*(CH₃)₂NNH₂ → *CH₃N(CH₂)NH₂ + *H on PF₃*-precovered Rh(111), 3.0 PF₃* nm⁻², lateral cell area: 1.01 nm² by harmonic transition-state theory on rev-vdW-DF2 (remark: this method missed its lab check on clean surfaces' barriers; the barrier may be too high, as the path starts above the reactants' lowest state; the layer rearranges into a higher form than its reference, and a lower one may exist; any barrier to entering the layer is left out; may be too fast, as any rise to the separated fragments isn't counted) -> log10(reaction probability per collision from the gas) at 300 °C, site blocking by the layer ignored 0.0
the reaction Al(C2H5)3* → Al(C2H5)2* + C2H5* on Al/Ir-terminated IrAl(110) precovered with 15.6 Ir per nm², 1.02 nm² cell by harmonic transition-state theory on rev-vdW-DF2 (remark: this method missed its lab check on clean surfaces' barriers; no saddle, as the path falls straight to the products; may be too fast, as any rise to the separated fragments isn't counted) -> reactive sticking coefficient at 300 °C (log10) 0.0
reaction MoCp(CO)2(NO)* → MoCp(CO)2* + NO* on Mo(321) precovered with 10.8 NH per nm², lateral cell area: 1.67 nm² by harmonic transition-state theory on RPBE//rev-vdW-DF2 (remark: the barrier may be far too high, as the path may not begin at the reactant's lowest pose; only an estimate, as no saddle converged; may be too fast, as any rise to the separated fragments isn't counted) -> log10(reaction probability per collision from the gas) at 300 °C, site blocking by the layer ignored -30.6
the reaction Si3H8* → SiH3SiH2* + SiH3* on Si-terminated C54-TiSi2(111) precovered with 3.7 N(CH3)2 per nm², 1.36 nm² cell by harmonic transition-state theory on rev-vdW-DF2 (remark: this method missed its lab check on clean surfaces' barriers; the layer rearranges into a higher form than its reference, and a lower one may exist; a lower path, on which other bonds change too, may exist; any barrier to entering the layer is left out) -> log10(reaction probability per collision from the gas) at 300 °C, site blocking by the layer ignored -14.6
SiH₃CH₃* dissociation into SiH₂CH₃* and H* on Si-terminated NbSi₂(101̄2) with 5.2 preadsorbed I atoms per nm², lateral cell area: 1.53 nm² by harmonic transition-state theory on r2SCAN+rVV10//rev-vdW-DF2 (remark: the same calculation in rev-vdW-DF2 missed its lab check on clean surfaces' barriers; the surface itself rearranges; the layer rearranges into a higher form than its reference, and a lower one may exist; any barrier to entering the layer is left out) -> log10(reaction probability per collision from the gas) at 300 °C, site blocking by the layer ignored -0.3
SiH₃CH₃_ad → CH₃_ad + SiH₃_ad on Co-precovered CoSi₂(111) (Si-term., 5.4 Co_ad/nm²), lateral cell area: 1.12 nm² by harmonic transition-state theory on rev-vdW-DF2 (remark: this method missed its lab check on clean surfaces' barriers; only an estimate, as no saddle converged) -> reactive sticking coefficient at 300 °C (log10) 0.0
reaction Ru(cymene)(chd)* → Ru(chd)* + cymene* on Ru(10-15) precovered with 5.9 NH per nm², 1.69 nm² cell, chd: 1,3-cyclohexadiene, cymene: p-cymene by harmonic transition-state theory on optB88-vdW//rev-vdW-DF2 (remark: the same calculation in rev-vdW-DF2 missed its lab check on clean surfaces' barriers; the barrier may be far too high, as the path may not begin at the reactant's lowest pose; the layer rearranges into a higher form than its reference, and a lower one may exist; the search may have missed a lower arrangement of the layer; may be too fast, as any rise to the separated fragments isn't counted) -> log10(reaction probability per collision from the gas) at 300 °C, site blocking by the layer ignored 0.0
*CH₃CH(CH₃)OH → *CH₃CH(CH₃)O + *H on PF₃*-precovered Ir(111), 2.9 PF₃* nm⁻², lateral cell area: 1.03 nm² by harmonic transition-state theory on rev-vdW-DF2 (remark: this method missed its lab check on clean surfaces' barriers; any barrier to entering the layer is left out; may be too fast, as any rise to the separated fragments isn't counted) -> log10(reaction probability per collision from the gas) at 300 °C, site blocking by the layer ignored -1.6
reaction NiCp(NO)* → Ni(cyclo[CCHCHCHCH])(NO)* + H* on Al/Ni-terminated NiAl(110) precovered with 4.3 C2H5 per nm², lateral cell area: 0.94 nm² by harmonic transition-state theory on r2SCAN+rVV10//rev-vdW-DF2 (remark: the same calculation in rev-vdW-DF2 missed its lab check on clean surfaces' barriers; the barrier may be too high, as the path starts above the reactants' lowest state; the layer rearranges into a higher form than its reference, and a lower one may exist; may be too fast, as any rise to the separated fragments isn't counted) -> log10(reaction probability per collision from the gas) at 300 °C, site blocking by the layer ignored 0.0
reaction Co(acac)3* → Co(CH3C(O)CHC(CH2)O)(acac)2* + H* on Co/Si-terminated CoSi(100) precovered with 14.1 Si per nm², 1.56 nm² cell, acac: acetylacetonate by harmonic transition-state theory on RPBE//rev-vdW-DF2 (remark: the surface itself rearranges; may be too fast, as any rise to the separated fragments isn't counted) -> reactive sticking coefficient at 300 °C (log10) -28.7
elementary step Al(CH₃)₃* ⟶ Al(CH₃)₂* + CH₃* on Al₃Ta(110) (Al termination) precovered with 8.6 CH₃O/nm², lateral cell area: 1.4 nm² by harmonic transition-state theory on optB88-vdW//rev-vdW-DF2 (remark: the same calculation in rev-vdW-DF2 missed its lab check on clean surfaces' barriers; the layer has a lower arrangement that the search missed; the saddle has no imaginary mode on a rigid slab; the surface itself rearranges; the layer rearranges into a higher form than its reference, and a lower one may exist; getting through the layer probably has a higher barrier) -> log10(reaction probability per collision from the gas) at 300 °C, site blocking by the layer ignored -21.2
the reaction ScCp3* → Sc(cyclo[CCHCHCHCH])Cp2* + H* on Al/Sc-terminated Al3Sc(111) precovered with 10.3 Sc per nm², 2.03 nm² cell by harmonic transition-state theory on optB88-vdW//rev-vdW-DF2 (remark: the same calculation in rev-vdW-DF2 missed its lab check on clean surfaces' barriers; the barrier may be far too high, as the top wasn't joined to the reactant; no saddle, as the path falls straight to the products; may be too fast, as any rise to the separated fragments isn't counted; further bonds break past the saddle) -> reactive sticking coefficient at 300 °C (log10) 0.0
TaBr₅(ads) → TaBr₄(ads) + Br(ads) on Si-terminated TaSi₂(101̄2), CH₃-precovered at 6.5 nm⁻², lateral cell area: 1.53 nm² by harmonic transition-state theory on RPBE//rev-vdW-DF2 (remark: the saddle has no imaginary mode on a rigid slab; the surface itself rearranges; the layer rearranges into a higher form than its reference, and a lower one may exist; getting through the layer probably has a higher barrier; may be too fast, as any rise to the separated fragments isn't counted) -> log10(reaction probability per collision from the gas) at 300 °C, site blocking by the layer ignored -33.1
reaction Ni(iPr-dad)2* → Ni(iPr-dad)* + iPr-dad* on Ni/Si-terminated NiSi(111) precovered with 2.6 H per nm², 1.54 nm² cell, iPr-dad: 1,4-diisopropyl-1,4-diazabutadiene by harmonic transition-state theory on r2SCAN+rVV10//rev-vdW-DF2 (remark: the same calculation in rev-vdW-DF2 missed its lab check on clean surfaces' barriers; the layer rearranges into a higher form than its reference, and a lower one may exist; any barrier to entering the layer is left out; DFT didn't follow the whole path; the saddle is mainly another motion than the bond's breaking; may be too fast, as any rise to the separated fragments isn't counted) -> log10(reaction probability per collision from the gas) at 300 °C, site blocking by the layer ignored -2.4
reaction SiH3N(CH3)2* → N(CH3)2* + SiH3* on Ni-terminated δ-Ni2Si(100) (axes b < a < c) precovered with 5.7 CO per nm², lateral cell area: 1.05 nm² by harmonic transition-state theory on r2SCAN+rVV10//rev-vdW-DF2 (remark: the same calculation in rev-vdW-DF2 missed its lab check on clean surfaces' barriers; the layer rearranges into a higher form than its reference, and a lower one may exist; only an estimate, as no saddle converged; may be too fast, as any rise to the separated fragments isn't counted) -> log10(reaction probability per collision from the gas) at 300 °C, site blocking by the layer ignored 0.0
the reaction SiCl2* → SiCl* + Cl* on Si-terminated Mo3Si(110) precovered with 14.8 N per nm², 1.35 nm² cell by harmonic transition-state theory on optB88-vdW//rev-vdW-DF2 (remark: the same calculation in rev-vdW-DF2 missed its lab check on clean surfaces' barriers; the layer has a lower arrangement that the search missed; the surface itself rearranges; may include a further rebuilding of the surface; any barrier to entering the layer is left out) -> log10(reaction probability per collision from the gas) at 300 °C, site blocking by the layer ignored 0.0
elementary step RuCl₂(CO)₃* → RuCl(CO)₃* + Cl* on RuSi(110) (CsCl structure, Ru/Si termination) precovered with 4.1 I nm⁻², lateral cell area: 0.97 nm² by harmonic transition-state theory on r2SCAN+rVV10//rev-vdW-DF2 (remark: the same calculation in rev-vdW-DF2 missed its lab check on clean surfaces' barriers; any barrier to entering the layer is left out; may be too fast, as any rise to the separated fragments isn't counted) -> log10(reaction probability per collision from the gas) at 300 °C, site blocking by the layer ignored 0.0
Co(CO)₃(NO)* → Co(CO)₂(NO)* + CO* on the Al/Co-terminated CoAl(110) surface with 14.3 preadsorbed Al atoms/nm², lateral cell area: 0.91 nm² by harmonic transition-state theory on optB88-vdW//rev-vdW-DF2 (remark: the same calculation in rev-vdW-DF2 missed its lab check on clean surfaces' barriers; the surface itself rearranges; only an estimate, as no saddle converged; may be too fast, as any rise to the separated fragments isn't counted) -> reactive sticking coefficient at 300 °C (log10) 0.0
SiH₃Cl(ads) → SiH₂Cl(ads) + H(ads) on Si-terminated NiSi₂(111), CO-precovered at 7.8 nm⁻², lateral cell area: 1.15 nm² by harmonic transition-state theory on rev-vdW-DF2 (remark: this method missed its lab check on clean surfaces' barriers; the layer has a lower arrangement that the search missed; the surface itself rearranges; counts from the reactant's rearranged layer; the layer is metastable) -> log10(reaction probability per collision from the gas) at 300 °C, site blocking by the layer ignored -8.5
elementary step SiH₂I₂* → SiHI₂* + H* on tetragonal MoSi₂(112) (Si termination) with CO pre-adsorbed at 9.7 per nm², lateral cell area: 1.24 nm² by harmonic transition-state theory on rev-vdW-DF2 (remark: this method missed its lab check on clean surfaces' barriers; the layer has a lower arrangement that the search missed; the surface itself rearranges; counts from the reactant's rearranged layer; the top may be too high, as its layer is in a higher form than the reactant's; may include a further rebuilding of the surface) -> log10(reaction probability per collision from the gas) at 300 °C, site blocking by the layer ignored -30.9
CuI* → Cu* + I* on θ-CuAl₂(001) (Al-terminated) with 21.9 Cu/nm² preadsorbed, lateral cell area: 1.46 nm² by harmonic transition-state theory on RPBE//rev-vdW-DF2 (remark: the layer has a lower arrangement that the search missed; the barrier may be far too high, as the path may not begin at the reactant's lowest pose; the surface itself rearranges; counts from the reactant's rearranged layer; the top may be too high, as its layer is in a higher form than the reactant's; the layer is metastable) -> reactive sticking coefficient at 300 °C (log10) 0.0
the reaction Si3H8* → SiH3SiHSiH3* + H* on Si-terminated MnP-type RhSi(011) (axes b < a < c) precovered with 4.4 PF3 per nm², 1.58 nm² cell by harmonic transition-state theory on RPBE//rev-vdW-DF2 -> log10(reaction probability per collision from the gas) at 300 °C, site blocking by the layer ignored -23.3
the reaction AlH3(N(CH3)3)* → AlH2(N(CH3)3)* + H* on Al-terminated Al3Ti(110) precovered with 17.9 Ti per nm², 1.4 nm² cell by harmonic transition-state theory on rev-vdW-DF2 (remark: this method missed its lab check on clean surfaces' barriers; the surface itself rearranges; the program warned about an electronic state; may be too fast, as any rise to the separated fragments isn't counted) -> reactive sticking coefficient at 300 °C (log10) 0.0